Calculated properties

rVV10 predicts that Ru2Ta (P6422) has a DOS within ~0.2 eV of E_F of 1.234 states/eV per atom.
DFT-HSE06 gives PdCu2In2 (R-3m) a DOS within ~0.2 eV of E_F of 0.229 states/eV per atom.
WC gives BaCoO2H (P4/mmm) a DOS within ~0.2 eV of E_F of 0.588 states/eV per atom, a spin polarization near E_F of -61.75 % and a largest single-site spin moment (m_max) of 1.557 Bohr magnetons.
DFT-HSE06 predicts that Ni4CoFe2 (Imm2) (cell parameters taken from Fe2PtNi4) has a DOS within ~0.2 eV of E_F of 0.322 states/eV per atom, a spin polarization near E_F of -41.30 % and a largest single-site spin moment (m_max) of 3.359 Bohr magnetons.
GAM gives Cu2Co5Ru (P-6m2) a DOS within ~0.2 eV of E_F of 0.941 states/eV per atom, a spin polarization near E_F of -54.86 % and a largest single-site spin moment (m_max) of 1.798 Bohr magnetons.
DFT (LDA) gives ZrHfSi2 (P4/mmm) ([100] axis strained uniaxially by +3%) a DOS within ~0.2 eV of E_F of 0.249 states/eV per atom and a Fermi velocity averaged over the Fermi surface of 3.874 10⁵ m/s.
DFT-HSE06 gives TiCo (Pm-3m) (+2% biaxial strain in the (110) plane) a DOS within ~0.2 eV of E_F of 0.297 states/eV per atom, a spin polarization near E_F of 59.73 % and a largest single-site spin moment (m_max) of 1.644 Bohr magnetons.
DFT-PBEsol predicts that RhNb3 (Cmcm) has a DOS within ~0.2 eV of E_F of 0.712 states/eV per atom, a G_VRH of 76.11 GPa, a VRH Young's modulus of 204.1 GPa, a Poisson's ratio (Voigt–Reuss–Hill average) of 0.341, a longitudinal acoustic velocity (polycrystalline average) of 5.708 km s⁻¹ and a polycrystalline transverse sound velocity of 2.805 km s⁻¹.
DFT-r2SCAN predicts that Ga2NbV2 (P4/mbm) ([110] axis strained uniaxially by -0.8%) has a DOS within ~0.2 eV of E_F of 0.469 states/eV per atom, a total energy per atom referenced to zero strain of 0.727 meV atom⁻¹ and an axial stress under uniaxial loading (tensile positive) of -1.996 GPa.
DFT-PBEsol gives NiHfSr2O6 (P4/mmm) (-2.25% biaxial strain in (110), no Poisson relaxation) (remark: doubtful: the average over energy may be far from the value at the Fermi level itself, and can even change the other way) a DOS within ~0.2 eV of E_F of 0.806 states/eV per atom.
N12 gives PtNi2Ti (P4/mmm) (biaxial ε_∥ = +1.5%, (001) plane) (remark: doubtful: the average over energy may be far from the value at the Fermi level itself, and can even change the other way) a DOS within ~0.2 eV of E_F of 0.645 states/eV per atom.
DFT-PBEsol gives Au3Cd (I4/mmm) (+2% uniaxial strain along [110]) a DOS within ~0.2 eV of E_F of 0.289 states/eV per atom, a Fermi velocity averaged over the Fermi surface of 13.02 10⁵ m/s, a total energy per atom referenced to zero strain of 1.636 meV atom⁻¹ and an axial stress under uniaxial loading (tensile positive) of 1.154 GPa.
DFT-PBEsol predicts that Rb2Al2PbSn (P4mm) (+4.5% shear strain between [110] and [001]) (remark: doubtful) has a DOS within ~0.2 eV of E_F of 0.173 states/eV per atom.
optB88-vdW gives B2 AlNi (Pm-3m) a DOS within ~0.2 eV of E_F of 0.401 states/eV per atom and a Fermi velocity averaged over the Fermi surface of 7.573 10⁵ m/s.
MS-PBEl gives SrO4 (C2/c) a DOS within ~0.2 eV of E_F of 0.981 states/eV per atom.
DFT-PBEsol gives Cr3Ti4 (I4/mmm) a DOS within ~0.2 eV of E_F of 1.586 states/eV per atom.
DFT-PBEsol gives Pt5Fe (P4/mmm) a DOS within ~0.2 eV of E_F of 1.349 states/eV per atom, a spin polarization near E_F of 6.07 %, a largest single-site spin moment (m_max) of 2.880 Bohr magnetons and an orbital magnetic moment of the most magnetic element of 0.060 Bohr magnetons.
v2-sregTM predicts that In3Ni2 (P-3m1) ([11-20] axis strained uniaxially by +1.5%) has a DOS within ~0.2 eV of E_F of 0.346 states/eV per atom.
r2SCAN+rVV10 predicts that MoTa2S2Se4 (P3m1) has a DOS within ~0.2 eV of E_F of 0.512 states/eV per atom.
MGGAC gives CaCoNiGe2 (I-4m2) (-1% biaxial strain in the (001) plane) a DOS within ~0.2 eV of E_F of 0.457 states/eV per atom, a spin polarization near E_F of 14.94 % and a largest single-site spin moment (m_max) of 1.122 Bohr magnetons.
DFT-r2SCAN gives MoTiSe2Te2 (P3m1) (remark: doubtful: the average over energy may be far from the value at the Fermi level itself, and can even change the other way) a DOS within ~0.2 eV of E_F of 0.234 states/eV per atom.
vdW-DF3-opt2 gives NiNbSi (Imma) a DOS within ~0.2 eV of E_F of 0.666 states/eV per atom.
AM05 predicts that Ag5Zr2 (I4/mmm) has a DOS within ~0.2 eV of E_F of 0.454 states/eV per atom.
DFT-PBEsol gives GaHfB4 (Immm) (cell parameters taken from AlGaB4) a DOS within ~0.2 eV of E_F of 0.182 states/eV per atom.
DFT-r2SCAN gives In2PSb (P-4m2) a DOS within ~0.2 eV of E_F of 0.369 states/eV per atom and a Fermi velocity averaged over the Fermi surface of 10.18 10⁵ m/s.
vdW-DF-C09 gives HfMgTi2Sb2 (I4mm) (remark: doubtful: the average over energy may be far from the value at the Fermi level itself, and can even change the other way) a DOS within ~0.2 eV of E_F of 0.905 states/eV per atom.
DFT-PBEsol gives Ti2HfC2 (P63/mmc) a DOS within ~0.2 eV of E_F of 0.409 states/eV per atom.
DFT-HSE06 gives CdRhSr2N (P4/mmm) (+2% axial strain along [001] at fixed cross-section) a DOS within ~0.2 eV of E_F of 0.266 states/eV per atom.
DFT-PBEsol predicts that Ga4Co2Fe (I4/mmm) (+2.4% biaxial strain in (001), no Poisson relaxation) (remark: doubtful) has a DOS within ~0.2 eV of E_F of 0.650 states/eV per atom, a largest single-site spin moment (m_max) of 0.000 Bohr magnetons and a total energy per atom referenced to zero strain of 15.72 meV atom⁻¹.
DFT-r2SCAN gives Co5Ru3 (Cmmm) a DOS within ~0.2 eV of E_F of 1.071 states/eV per atom, a spin polarization near E_F of -3.75 % and a largest single-site spin moment (m_max) of 2.021 Bohr magnetons.
r2SCAN+rVV10+SOC gives Al2Ir2Mg (Pmmn) a DOS within ~0.2 eV of E_F of 0.296 states/eV per atom.
DFT-PBEsol predicts that TmMn2Ge2 (I4/mmm) (-1.5% biaxial strain in the (110) plane) (remark: doubtful) has a DOS within ~0.2 eV of E_F of 2.332 states/eV per atom.